Simulation summary

According to r2SCAN, Ca4PdPt3 (P4/mmm, No. 123) has an electrons per atom (filled shells, Pd 4d) of 9.7, a band centre from the Fermi level (filled shells, Pd 4d) of -2.44 eV, an electrons per atom (filled shells, Pt 5d) of 9.5 and a band centre from the Fermi level (filled shells, Pt 5d) of -2.50 eV.